1. NaBaAgSiO₄(110) surface in P2₁2₁2₁, on: anion: r2SCAN adsorption energy of CO on an anion -1.33 eV